Computed values

Crystal; Symmetry; Theory; Remark; Result
Rh2 Sn1 Te1; P21/c, monoclinic; HSE06 hybrid DFT; -; calculated band gap 0.00 eV
ordered K0.75Na0.25Ir2ZnGe2; P4mm, tetragonal; r2SCAN meta-GGA; -; "shear modulus 30 GPa; Young's modulus 70 GPa"
NdCuO3; Pbcm; r2SCAN meta-GGA; 4f moments left out; magnetic moment 0.00 μB per atom
Ga4 Pt6 Y1; P-6m2, hexagonal; r2SCAN meta-GGA; -; formation energy -0.74 eV per atom